- interstitial hydrogen in low-density amorphous InGaZnO<sub>4</sub> (4.75 g/cm³), number of atoms: 168, sample index: 1: DFT-r2SCAN (remark: a learned potential made the glass; not checked against measurements; the RPA puts such levels lower in energy) transition level below conduction band (+1/-1, between each charge's most stable site, counting only the hydride at -1) -0.57 eV, transition level below conduction band (+1/-1, between each charge's most stable site) -0.35 eV